r²SCAN gives ScIr5As (space group P4/mmm) a magnetic moment per atom of 0.0 Bohr magnetons per atom.